First-principles data

Q: What does LAK ΔSCF on r2SCAN geometries give for an In atom (neighbours O at 2.10, 2.14, 2.17, 2.21, 2.29 and 2.51 Å; nearest metal Zn at 2.90 Å; 2.34 Å from the defect) at interstitial H (charge +1; as a hydroxyl; nearest metals Zn at 2.3 Å, In at 2.3 Å, Zn at 2.4 Å, Ga at 2.7 Å and Zn at 3.0 Å) in a-In–Ga–Zn–O with cation ratio In:Ga:Zn = 2:1:3 (remark: not checked against measurements; a learned potential made the glass; without the cell's charged background, about 0.2 eV higher per unit of positive charge)?
A: The core-electron binding energy shift ΔCEBE of In 3d from the In mean in the defect-free film is 0.39 eV.

Q: What does r2SCAN give for a Ga atom (bonded to 4 O; 2.85 Å from the defect) at interstitial H (charge -1; as H on metal; nearest metals Ga at 1.6 Å, Zn at 1.8 Å, Ga at 2.9 Å, In at 3.0 Å and Ga at 3.2 Å) in InGaZnO4 in the amorphous phase (remark: not checked against measurements; a learned potential made the glass; usually not the lowest form at this charge; without the cell's charged background, about 0.2 eV higher per unit of positive charge; with the core hole its sign may differ)?
A: The ΔE_B(Ga 1s, initial state) with respect to the pristine-film Ga average is -0.46 eV and the Ga 1s binding energy shift in the initial-state approximation, relative to the same atom without the defect is -0.01 eV.

Q: What does ωB97M-V//ωB97X-D3(BJ) give for the gas-phase dissociative electron attachment e⁻ + CF3COMe → CF3C(O)CH2⁻ + H (parent molecule: 1,1,1-trifluoroacetone) (remark: not checked against measurements)?
A: The 0 K thermochemical threshold energy is 1.51 eV.

Task: estimate the transition-state theory on rev-vdW-DF2//r2SCAN+rVV10 (no better than guessing on published processes) result for the initial uptake of HfI4 after the inhibitor aniline (100 Pa; a full layer wherever it stays) on clean W(110) vs. amorphous SiO2 with 4.1 OH/nm² (precursor partial pressure 10 Pa) (remark: this method missed its lab check on sticking probabilities; first steps on ideal surfaces, not a film's selectivity; one patch of a glass that a learned potential made; the reference surface relaxed to a lower form; the slab has a lower form; this approach missed its lab check on selectivity; uptake on W(110) may be too high).
Answer: log10 of the uptake selectivity for W(110) over SiO2 (ratio of rates) at 150 °C 0.0, log10 of the uptake selectivity for W(110) over SiO2 (ratio of rates) at 250 °C 0.0 and log10 of the uptake selectivity for W(110) over SiO2 (ratio of rates) at 350 °C 0.2

Task: estimate the PBEsol (partly with r2SCAN force constants) + T-matrix and Boltzmann transport result for Mg on Ge's site in zinc-blende GeSi (F-43m) (ordered model, neutral, 2 unpaired electrons, 1e20 defects/cm³) (remark: the same calculation in r2SCAN missed its lab check; leaves out scattering by the defect's spin or reorientation; the change in the bonds probably reaches beyond the atoms calculated; rough, as its electronic state depends on the k-points; the real, disordered material conducts heat much less well).
Answer: average inverse phonon lifetime due to defects at 0.5 THz 0.090 ns⁻¹, average inverse phonon lifetime due to defects at 1 THz 1.6 ns⁻¹, average inverse phonon lifetime due to defects at 1.5 THz 12 ns⁻¹, average inverse phonon lifetime due to defects at 2 THz 100 ns⁻¹, average inverse phonon lifetime due to defects at 3 THz 84 ns⁻¹ and average inverse phonon lifetime due to defects at 4 THz 78 ns⁻¹

Task: estimate the ωB97M-V/SMD//B3LYP-D4 with 12 explicit outer waters result for aqueous [WO(HO2)(H2O2)(O2)(OH)] (roughly pentagonal bipyramidal, singlet, ligand bound by 3 O and 2 OH, protonated at O and coordinated O ×2; ligand, in any protonation state: peroxide).
Answer: total IAO charge of the explicit outer hydration shell 0.25 e

Task: estimate the HSE06 on r2SCAN geometries result for a Zn atom (bonded to 4 O; 3.93 Å from the defect) at an O vacancy holding two H (charge +2; as one H on metal and a hydroxyl; the missing O was bonded to 4 Zn; nearest metals Zn at 2.1 Å, Zn at 2.2 Å, Zn at 2.3 Å, Zn at 2.8 Å and Zn at 3.7 Å) in amorphous Ga-Zn oxide (Ga:Zn = 1:5) (remark: such values missed their lab check; a learned potential made the glass).
Answer: ⁶⁷Zn quadrupole coupling C_Q (eQV_zz/h) 31.1 MHz

Task: estimate the r2SCAN result for an In atom (bonded to 5 O; 3.77 Å from the defect) at an O vacancy holding one H (charge -1; as H on metal; the missing O was bonded to 3 Ga; nearest metals Ga at 1.4 Å, In at 2.1 Å, Zn at 2.4 Å, Ga at 3.3 Å and Ga at 3.4 Å) in a-In–Ga–Zn–O with cation ratio In:Ga:Zn = 1:3:2 (remark: not checked against measurements; a learned potential made the glass; metals trap two of the electrons, and in HSE06 such forms are almost never as stable as charge +1; without the cell's charged background, about 0.2 eV higher per unit of positive charge; with the core hole its sign may differ).
Answer: ΔE_B(In 1s, initial state) with respect to the pristine-film In average 0.15 eV and In 1s binding energy shift in the initial-state approximation, relative to the same atom without the defect -0.14 eV

Q: What does transition-state theory on r2SCAN+rVV10 (no better than guessing on published processes) give for the initial uptake of MoCl5 after the inhibitor HCOOH (100 Pa; a full layer wherever it stays) on bare W(110) versus amorphous Si3N4 with 4.3 NH2 and 4.3 NH per nm² (precursor at 10 Pa) (remark: this method missed its lab check on sticking probabilities; first steps on ideal surfaces, not a film's selectivity; one patch of a glass that a learned potential made; the slab has a lower form; this approach missed its lab check on selectivity; uptake on Si3N4 may be too low)?
A: The log10 of the uptake selectivity for W(110) over Si3N4 (ratio of rates) at 250 °C is 6.1.

Task: estimate the rev-vdW-DF2 result for the reaction Rh(acac)(CO)2* + O* → Rh(CH3C(O)CHC(CH2)O)(CO)2* + OH* on Rh(111) precovered with 7.6 O per nm² (1.57 nm² cell, acac: acetylacetonate) (remark: the layer rearranges into a higher form than its reference, and a lower one may exist; the search may have missed a lower arrangement of the layer).
Answer: d(C–H) at the transition state for the bond being cleaved 1.48 angstrom, H-O bond length in the transition state (forming bond) 1.15 angstrom, magnitude of the imaginary frequency at the transition state in the rigid-slab approximation 898 cm⁻¹, net Bader charge of the adsorbate at the transition state -0.67 e and ZPE correction to the forward barrier -0.16 eV

Q: What does rev-vdW-DF2//PBE0-D3(BJ) give for the gas-phase reaction Al(N(CH3)2)2Br → Al(N(CH3)2)2 + Br (remark: not checked against measurements)?
A: The reaction enthalpy at 298 K is 417.4 kJ/mol.

Task: estimate the r2SCAN with HSE06 band edges result for the Cr_i defect in anatase titania (I41/amd) (chemical potentials referenced to the elemental phases) (remark: a lower state may be missing; not checked against measurements).
Answer: defect formation energy at mid-gap -4.86 eV and lowest-formation-energy charge state at midgap 4 e

Q: What does HSE06-D3(BJ)//r2SCAN+rVV10 give for the reaction O-H* + Si2Cl6 → O-Si(SiCl3)Cl2* + HCl (first ligand exchange; SiCl3 = trichlorosilyl) on α-cristobalite SiO2(101) with 4.9 single silanols per nm² (1.63 nm² cell) (remark: r2SCAN+rVV10 missed its lab check on barriers)?
A: The ΔE‡ (from the adsorbed state) is 0.72 eV, the apparent activation energy (TS relative to the separated reactants) is 0.04 eV, the E_b,rev referenced to the adsorbed products is 0.90 eV and the effective energy barrier including the desorption step (largest climb from any state to any later state) is 0.72 eV.

Q: What does r2SCAN ΔSCF on r2SCAN+rVV10 geometries give for a C atom (in C2H5S; bonded to 2 H, C and S) of reacted EtSH (split into C2H5S (on Zr) and H (on O)) on surface-hydroxylated m-ZrO2(-111) (4.5 OH_br/nm²) (0.75 nm⁻² coverage) (remark: not checked against measurements; other products may be lower)?
A: The core-level C 1s binding-energy shift (relative to C bonded to 2 H, C and S in gaseous EtSH) is -1.91 eV, the initial-state part of the C 1s shift (relative to C bonded to 2 H, C and S in gaseous EtSH) is -0.37 eV and the final-state (screening) part of the C 1s shift (relative to C bonded to 2 H, C and S in gaseous EtSH) is -1.54 eV.

Q: What does LAK on r2SCAN geometries give for a Zn atom (bonded to 4 O; 2.73 Å from the defect) at an O vacancy (charge +2; the missing O was bonded to 1 Ga and 3 Zn; nearest metals Ga at 1.8 Å, Zn at 2.0 Å, Zn at 2.2 Å, Zn at 2.7 Å and In at 3.6 Å) in a-In–Ga–Zn–O with cation ratio In:Ga:Zn = 2:1:2 (remark: such values missed their lab check; a learned potential made the glass)?
A: The ⁶⁷Zn quadrupole coupling C_Q (eQV_zz/h) is -21.2 MHz.

Q: What does r2SCAN + T-matrix and Boltzmann transport give for the Fe_C defect in 4H-carborundum (4H structure, C(k) site, charge state 0, Fe off-site as in an interstitial–vacancy complex, 1E20 defects/cc) (remark: this method missed its lab check)?
A: The average inverse relaxation time for phonon-defect scattering at 2 THz (mass term only) is 0.19 ns⁻¹, the average inverse relaxation time for phonon-defect scattering at 3 THz (mass term only) is 1.1 ns⁻¹, the average inverse relaxation time for phonon-defect scattering at 4 THz (mass term only) is 4.7 ns⁻¹, the average inverse relaxation time for phonon-defect scattering at 6 THz (mass term only) is 61 ns⁻¹, the average inverse relaxation time for phonon-defect scattering at 8 THz (mass term only) is 120 ns⁻¹ and the average inverse relaxation time for phonon-defect scattering at 12 THz (mass term only) is 50 ns⁻¹.